Calculated properties

Within r2SCAN+U+rVV10, NiV2F12 in P21 is found to have a sliding barrier ΔE_slide of 1.03 meV/Å^2.
the gallium aluminum phosphide GaAlP₂ in I-42d was studied in r2SCAN, where its formation energy per atom equals -0.6 eV/atom.
Within r2SCAN+rVV10, Ge₃Se₄ in C2/m is found to have a volume of 23 Å³ per atom.
Ge₂SiSn (102) in I-42d was studied in the study of adsorption in HSE06+D4 (starting from r2SCAN's structures), where its E_ads(O) from HSE06+D4 equals -0.54 eV, its E_ads(S) from HSE06+D4 equals -0.69 eV and its E_ads(O) − E_ads(S) (HSE06+D4) equals 0.15 eV.
Within r2SCANh, Pb7PdTi16O40 in Amm2 is found to have a computed E_gap of 3.0 eV.
Within r2SCAN, GdBiO3 in Ama2 (remark: the magnetic order is undecided) is found to have a net spin moment of 0.0 μB per atom.
Al₃Be₂Li₃S₁₀Zn₂ (105) in I-42d was studied in r2SCAN (remark: may be polar), where its E_surf equals 0.8 J/m².
Within r2SCAN+rVV10, interstitial H in BiIn2Te3 in P-3m1 (remark: in a cell of 18 atoms) is found to have an Eb of one added H atom of -0.74 eV and a relaxation volume of one H interstitial of 20.7 Å³.
Within r2SCAN+rVV10, the strontium calcium oxide Sr₂CaO₃ in C2/m is found to have a volume of 16 Å³ per atom.
Within r2SCAN, LiSiSe2 in P-1 is found to have a formation energy per atom of -0.9 eV/atom.
the chromium ruthenium chloride CrRuCl₆ in R3 was studied in r2SCAN+U+rVV10, where its maximum atomic magnetic moment μ_max equals 2.75 Bohr magnetons, its saturation magnetic polarisation Js equals 0.00 T and its min(E_non-FM) − EFM equals -7 meV per magnetic atom.
Within r2SCAN+rVV10, ThNi₃ intermetallic in Immm is found to have a volume of 15 Å³ per atom.
HNaO₉S₂Sr₂ in P3₁21 was studied in r2SCAN, where its net spin moment equals 0.0 μB per atom.
the actinium aluminum nitride AcAlN₂ in P2₁/c was studied in r2SCAN, where its bulk elastic modulus equals 102 GPa.
the zinc indium aluminum selenide Zn₂InAl₃Se₈ in P-4 was studied in the study of doping limits (r2SCAN+rVV10, against HSE06's band edges), where its n-type doping limit below the conduction band minimum equals 0.70 eV, its p-type Fermi-level pinning energy above the valence-band maximum equals 0.86 eV and its doping limit (lesser of n-type and p-type) equals 0.70 eV.
Within r2SCAN, GeI₄Zn in Cmcm is found to have a mass density of 4.85 g/cc, a decomposition energy (negative if stable) of 64 meV atom⁻¹ and an atomization energy per atom of 2.17 eV/atom.
Within r2SCAN, MgZr in P4/nmm is found to have a volume of 23 Å³ per atom.
Within r2SCAN+rVV10, the potassium silver niobium sulfide K₂AgNbS₄ in Fddd is found to have a mass density of 3.09 g/cc, a decomposition energy (negative if stable) of 38 meV atom⁻¹ and an atomization energy per atom of 4.12 eV/atom.
Within r2SCAN+rVV10, SbTe₂Tl in R-3m is found to have a mass density of 7.25 g/cc, a decomposition energy (negative if stable) of -24 meV atom⁻¹ and an atomization energy per atom of 2.78 eV/atom. Measurements on it find a density of 7.26 g/cm³.
The point defect W_Pa in protactinium chloride PaCl₅ in C2/c was studied in the study of a defect in HSE06 (on r2SCAN+rVV10's structures), where its HSE06 acceptor ionisation energy of the defect, measured from the top of the valence band equals 3.12 eV, its HSE06 energy separation between the deepest defect level and the nearest band edge equals 1.87 eV and its dopant donor level below the CBM (HSE06) equals 1.96 eV.
Within RPBE, the (0001) surface of InHf2GeTe2 in P63/mmc is found to have a ΔE_H (RPBE) of 0.38 eV.
AuB₁₅Cu₁₆S₃₂ in P-4 was studied in r2SCANh, where its computed E_gap equals 0.0 eV.
Within HSE06, the lithium lanthanum nitride Li₃LaN₂ in Pmc2₁ is found to have a computed E_gap of 2.2 eV.
Within r2SCAN, IrO₄P (111) in Cmcm is found to have an E_surf of 1.4 J/m².